Simulation summary

ωB97M-V//r2SCAN+rVV10 with a CCSD(T) cluster correction run on chlorine-covered germanium (110) surface, reaction P(SiH3)3(g) + Cl* → P(SiH3)2* + SiH3Cl(g) (exchange with a surface group; the two bonds swap partners) at a surface Ge atom, 1.36 nm² cell (remark: not checked against measurements; includes the strain of a crowded layer) finished: ΔE_ads before reaction (negative if bound) = -0.46 eV, E(separated products) − E(separated reactants) = -0.21 eV, reaction energy to the adsorbed product state, referenced to the separated reactants, before desorption = 1.58 eV
GGA-PBEsol run on YAgPb in P-62m, r2SCAN structure finished: ⟨vF⟩ = 3.62 ×10⁵ m/s
RPBE on r2SCAN+rVV10 geometries run on one Ir atom on a free-standing trigonal-prismatic (1H) MoS2 monolayer lacking one S atom in the upper face and the S atom directly beneath it (remark: not checked against measurements; leaving the opening costs more) finished: activation energy for penetration of the sheet from the site where it lands = 2.16 eV
transition-state theory on HSE06-D3(BJ)//r2SCAN+rVV10 run on amorphous Si3N4 with 4.3 NH2 and 4.3 NH per nm², reaction N-H* + Ru(tmm)(CO)3 → N-Ru(CO)3(tmm·H)* (Ru(tmm)(CO)3 = tricarbonyl(trimethylenemethane)ruthenium) at a full inhibitor layer of acetylacetone (enol) (bound by Hacac + NH2* → C5H7O2* + NH3; 3.4 per nm²), 1.16 nm² cell, gas at 10 Pa (remark: not checked against measurements; from a constrained structure, not a true saddle; its edge-sharing tetrahedra may be unusually reactive; one patch of a glass that a learned potential made; the final products' energy is unknown; the slab has a lower form; with estimated vibrations) finished: log10 of net reaction events per site per second at 150 °C, disregarding competing reactions = -45.5, log10 of net reaction events per site per second at 250 °C, disregarding competing reactions = -36.9, log10 of net reaction events per site per second at 350 °C, disregarding competing reactions = -31.0
rev-vdW-DF2 run on CH3OH* + O* → CH3O* + OH* on W(110) finished: breaking O-H bond distance at the TS = 1.22 Å, hydrogen-oxygen distance in the activated complex (bond being formed) = 1.19 Å, abs(ν_imag) at the TS, rigid slab = 744 1/cm, net charge on the adsorbate at the saddle point (Bader partitioning) = -1.20 e, zero-point vibrational energy correction to the forward reaction barrier = -0.12 eV
r2SCAN ΔSCF on r2SCAN+rVV10 geometries run on clean Si(100)-p(2×2) with buckled dimers, Si atom (bonded to 3 Cl and Si) of intact adsorbed Si2Cl6, coverage 0.85 per nm² (remark: not checked against measurements; at best metastable, as a reacted form is lower; less sure, as electrons probably drifted into a level that the hole pulls down) finished: chemical shift ΔEb of the silicon 2p3/2 binding energy relative to silicon bonded to 3 chlorine atoms and to silicon in Si2Cl6 vapour = -2.08 eV, ΔBE_final-state(Si 2p3/2) vs. Si bonded to 3 Cl and Si in Si2Cl6(g) = -1.65 eV
r2SCAN meta-GGA run on amorphous Ga-Zn oxide (Ga:Zn = 5:1), O atom (bonded to 3 Ga; to 2 Ga without the defect; 3.06 Å from the defect) at an O vacancy holding one H (charge -1; as H on metal; the missing O was bonded to 3 Ga; nearest metals Ga at 1.5 Å, Ga at 1.7 Å, Ga at 2.1 Å, Ga at 3.2 Å and Ga at 3.4 Å) (remark: not checked against measurements; a learned potential made the glass; metals trap two of the electrons, and in HSE06 such forms are almost never as stable as charge +1; without the cell's charged background, about 0.2 eV higher per unit of positive charge; with the core hole its sign may differ) finished: O 1s binding energy shift in the initial-state approximation, relative to the O mean in the pristine film = -0.25 eV, initial-state contribution to the O 1s binding energy shift, referenced to the same atom with no defect present = 0.83 eV
HSE06 ΔSCF on r2SCAN geometries run on a-InGaZnO4 (low density, 5.24 g/cc), O atom (of a hydroxyl; neighbours Zn at 2.03 Å (which has 4 O), Zn at 2.11 Å (4 O), Zn at 2.12 Å (4 O); H at 0.971 Å; 0.97 Å from the defect) at interstitial H (charge +1; as a hydroxyl; nearest metals Zn at 2.5 Å, Zn at 2.6 Å, Zn at 2.6 Å, In at 2.7 Å and In at 3.2 Å) (remark: a learned potential made the glass; includes a lasting rearrangement of the glass; without the cell's charged background, about 0.2 eV higher per unit of positive charge) finished: ΔBE(O 1s) relative to the O mean in the defect-free film = 1.41 eV
transition-state theory on optB88-vdW//r2SCAN+rVV10 (no better than guessing on published processes) run on uncovered TiN(100) compared with amorphous SiO2 having an OH density of 4.1 nm⁻², initial uptake of tricarbonyl(1,3-cyclohexadiene)ruthenium with no inhibitor, precursor at 10 Pa (remark: r2SCAN+rVV10 missed its lab check on sticking probabilities; first steps on ideal surfaces, not a film's selectivity; one patch of a glass that a learned potential made; the limits are for a further step that takes 1 s or no time; the slab has a lower form; this approach missed its lab check on selectivity; uptake on SiO2 may be too low; uptake on TiN(100) may be too high) finished: lower bound on log₁₀(r_TiN(100)/r_SiO2) at 150 °C = -1.4, lower bound on log₁₀(r_TiN(100)/r_SiO2) at 250 °C = -1.1, lower bound on log₁₀(r_TiN(100)/r_SiO2) at 350 °C = -1.0, upper limit of log10 of the uptake rate on TiN(100) over that on SiO2 at 150 °C = 10.0, upper limit of log10 of the uptake rate on TiN(100) over that on SiO2 at 250 °C = 10.5, upper limit of log10 of the uptake rate on TiN(100) over that on SiO2 at 350 °C = 8.7
rev-vdW-DF2 run on CCCHCO* → CHCC* + CO* on Co(0001) (remark: not checked against measurements) finished: surface reaction energy ΔE, each adsorbate in its own cell = -0.33 eV
DD-PBE0 on HSE06 geometries run on gallium mononitride (GaN), Ti interstitial defect (Ti_{i}), charge +2, spin 1, about C3v symmetry finished: total gallium spin population = 0.20 electrons, total nitrogen spin population = 0.38 electrons, total titanium spin population = 1.42 electrons
transition-state theory on rev-vdW-DF2//r2SCAN+rVV10 run on clean platinum (111) surface, HfCl4 adsorbed on a full inhibitor layer of 3-hexyne (bound by hexyne → C6H9* + ½ H2; 3.0 per nm²), 1.67 nm² cell, gas at 10 Pa (remark: not checked against measurements; with estimated vibrations) finished: log₁₀ of the equilibrium fractional surface coverage of the undissociated molecule at 250 °C, reactions excluded = -9.2